Simulation summary

When Sc₄RuCu₂Zn (R3̄m, #166) is calculated with DFT-r2SCAN, the ΔEf is -0.41 eV atom⁻¹.